First-principles data

| compound | symmetry | system | functional | result | observed |
|---|---|---|---|---|---|
| W2MoN3 | P-6m2, no. 187 | neutral missing N atom (VN) (next to 6 W), 24-atom supercell | PBEsol | average DOS within approximately ±0.4 eV of the Fermi level 0.487 states/eV per atom | - |
| delta-HfN | - | neutral native N interstitial (N_i), 32-atom supercell | rVV10 | average DOS within approximately ±0.4 eV of the Fermi level 0.281 states/eV per atom | - |
| Cu3Al5 | Pmm2, no. 25 | Ga at the Al position (GaAl) (site 3 of 4), 20% Ga substitution | PBE+D3(BJ) | average DOS within approximately ±0.4 eV of the Fermi level 0.326 states/eV per atom | - |
| YB2C2 | P4/mbm | - | rev-vdW-DF2 | average DOS within approximately ±0.4 eV of the Fermi level 0.172 states/eV per atom | - |
| B2 CoAl | - | - | r²SCAN | average DOS within approximately ±0.4 eV of the Fermi level 0.366 states/eV per atom; Voigt–Reuss–Hill shear modulus 140.0 GPa; aggregate Young's modulus Y (VRH) 340.2 GPa; single-crystal elastic constant C11 345.1 GPa; single-crystal elastic constant C12 125.6 GPa; single-crystal elastic constant C44 164.8 GPa | Young's modulus = 300 GPa |
| NbWS4 | - | neutral W-on-Nb antisite in a sheet, 36-atom cell | GFN1-xTB (tight binding) | average DOS within approximately ±0.4 eV of the Fermi level 0.509 states/eV per atom | - |
| Hf2Ti2AlN3 | P63/mmc, no. 194 | As at the N position (AsN) (next to 6 Hf), 16.7% As substitution | LDA (VWN) | average DOS within approximately ±0.4 eV of the Fermi level 0.364 states/eV per atom | - |
| Co2NiRuSi8 | Pmm2, no. 25 | - | r²SCAN | average DOS within approximately ±0.4 eV of the Fermi level 0.319 states/eV per atom | - |